Calculated properties

Calculations on orthorhombic Mg$_{4}$SnSe$_{5}$ (space group Immm) with r²SCAN yield a volume of 22 Å³ per atom.
Calculations on cubic Na$_{2}$SnH$_{6}$ (space group Fm$\bar{3}$m) with GGA-PBEsol yield a volume of 12 Å³ per atom.
Calculations on tetragonal ScInBiO$_{2}$ (space group I4mm) with DFT-LDA (remark: doubtful: it includes the strain energy of another functional's geometry) yield an energy of formation of -1.9 eV per atom.
With GGA-PBEsol, we obtain for monoclinic CsRbK$_{2}$Au$_{2}$Sb$_{2}$ (space group Pm) (-1% biaxial strain in the (001) plane) (remark: without LO-TO splitting) a top optical phonon of 181 cm⁻¹.
With HSE, we obtain for trigonal GaSb$_{2}$BAs$_{4}$ (space group P3m1) a theoretical band gap of 0.0 eV.
With HSE, we obtain for MgPb3Sn2Te6 (space group P3m1) a theoretical smallest direct gap of 0.755 eV and a hole mass (harmonic mean over directions) of 0.108 m_e.
Calculations on monoclinic Rb$_{2}$InLuS$_{4}$ (space group P2/m) (on the lattice of Rb2InScS4) with r²SCAN (remark: without LO-TO splitting) yield a top optical phonon of 301 cm⁻¹.
Calculations on trigonal ZrMoNbN$_{3}$ (space group P3m1) with GGA-PBEsol yield an elastic constant C33 of 424.9 GPa, an elastic constant C44 of 197.9 GPa, a Poisson's ratio (Hill average) of 0.334, a longitudinal speed of sound in a polycrystal of 7.537 km/s, a transverse speed of sound in a polycrystal of 3.767 km/s and an elastic Debye temperature of 571.4 K.